Simulation summary

Task: estimate the MGGAC result for the (101) face of Nb4BSi (P4/mcc) (7.6 Å film).
Answer: calculated Eg 0.0 eV

Q: What does vdW-DF-C09 give for the (110) surface of B19 WIr (Pmma) (8.2 Å film)?
A: The vacuum work function is 4.2 eV.

Task: estimate the r2SCAN+SOC result for Ca substituting for Sr in SrCuO2 (Cmcm) (1 in 8).
Answer: N(E) within ~0.4 eV of EF 0.174 states/eV per atom

Q: What does PET-OMat-S (machine-learned potential) give for a neutral Y interstitial in YPd3Au4 (C2/m) (32-atom cell, from the pure elements) (remark: doubtful: a label or description may not fit the structure that was computed)?
A: The E_f is -0.8 eV.

Task: estimate the PET-OMat-S (machine-learned potential) result for neutral titanium on the vanadium site (Ti_V) in Al2VTi (I4/mmm) (36-atom cell, from the pure elements).
Answer: E_f -0.3 eV

Q: What does r2SCAN+SOC give for the (11-20) face of AlZn2PtY4 (R-3m) (7.5 Å film) (remark: doubtful: it includes the strain energy of another functional's geometry)?
A: The surface energy is 1.1 J/m2.

Q: What does HSE06+D3 give for HfTeHBr (R3m)?
A: The lattice parameter along the a axis is 3.625 Å, the lattice parameter c is 21.86 Å, the crystallographic density Dx is 7.753 g/cm³, the mean nearest-neighbor separation is 2.454 Å and the average distance from Te to its 6 nearest neighbors is 2.855 Å.

Q: What does rev-vdW-DF2 give for InSb2S4F (C2/m)?
A: The orientationally averaged effective hole mass (harmonic average) is 1.104 m0.

Q: What does PBEsol+DMFT give for Fe8Ta3Mg (P3m1)?
A: The largest long-lived d-shell local moment in the paramagnetic state is 0.619 Bohr magnetons and the largest equal-time local magnetic moment of any d shell is 1.876 Bohr magnetons.

Task: estimate the r2SCAN+D3(BJ) result for purple plague (AuAl2) (Fm-3m).
Answer: N(E) within ~0.4 eV of EF 0.289 states/eV per atom

Task: estimate the DFT-PBEsol result for V2Ru4GaSi (P42/mmc).
Answer: net spin moment 0.0 μB per atom

Task: estimate the DFT-r2SCAN result for a neutral vacant oxygen site (Va_O) (site 2 of 4) in Nb3Ba4O10 (I4/mmm) (34-atom cell, from the pure elements).
Answer: E_f 6.8 eV